Computed values

When Ge3Si (R3m) (-1.2% biaxial strain in the (11-20) plane) is calculated with DFT (PBE), the frequency of the lowest Γ-point optical mode (negative values denote imaginary frequencies) is 66.14 cm^-1. When tiemannite (mercuric selenide) ((111) in-plane biaxial strain of +2.4%) is calculated with DFT (PBEsol), the frequency of the lowest Γ-point optical mode (negative values denote imaginary frequencies) is 114.7 cm^-1. When heazlewoodite (nickel subsulphide) (+3% biaxial strain in (0001), no Poisson relaxation) is calculated with DFT (PBE), the frequency of the lowest Γ-point optical mode (negative values denote imaginary frequencies) is 156.8 cm^-1. When TaCrC₂ (#123) is calculated with PET-OMat-S (machine-learned potential), the frequency of the lowest Γ-point optical mode (negative values denote imaginary frequencies) is 108.8 cm^-1. We ran BLYP on MgZnTe2 (R3m) and found that its frequency of the lowest Γ-point optical mode (negative values denote imaginary frequencies) is 49.32 cm^-1. When Sc₂FeAlO₆ (#146) is calculated with PET-OMat-S (machine-learned potential), the frequency of the lowest Γ-point optical mode (negative values denote imaginary frequencies) is 196.2 cm^-1. When ordered Ta₀.₁₂₅Nb₀.₈₇₅C (#42) is calculated with MACE-MPA-0 (machine-learned potential), the frequency of the lowest Γ-point optical mode (negative values denote imaginary frequencies) is 92.05 cm^-1. We ran MACE-MPA-0 (machine-learned potential) on Bi₂Ga₂Al₂S₉ (#55) and found that its frequency of the lowest Γ-point optical mode (negative values denote imaginary frequencies) is -150.3 cm^-1. We ran DFT (PBEsol) on LiCuO₂ (#12) (under 5 GPa pressure) and found that its frequency of the lowest Γ-point optical mode (negative values denote imaginary frequencies) is 189.1 cm^-1. We ran DFT (LDA) on w-boron nitride ((0001) in-plane biaxial strain of +3%) and found that its frequency of the lowest Γ-point optical mode (negative values denote imaginary frequencies) is 471.4 cm^-1 and its direction-averaged optical dielectric constant is 4.621. Experiment gives unstrained BN (phase not stated) an electronic permittivity of 4.5. When InB₃P₄ (#215) is calculated with WC, the frequency of the lowest Γ-point optical mode (negative values denote imaginary frequencies) is 130.1 cm^-1. We ran PET-OMat-S (machine-learned potential) on PtMg₂ (#225) (using the PtIn₂ cell parameters) and found that its frequency of the lowest Γ-point optical mode (negative values denote imaginary frequencies) is 153.8 cm^-1.